[HSE06 ΔSCF on r2SCAN+rVV10 geometries] (2×1)-reconstructed Si(100) surface with each dimer atom capped by one F, Ta atom (bonded to 5 Cl, and to F of the surface) of intact adsorbed TaCl5, θ = 0.85 nm⁻² (remark: its lab check passed, but had no case like this; its calibration, in a metal, may not carry over; less sure, as electrons probably drifted into a level that the hole pulls down; less sure for a transition metal in a compound): binding energy Eb of the tantalum 4f7/2 level with respect to the vacuum level of the surface without adsorbates (calibrated to one measured line) = 32.85 eV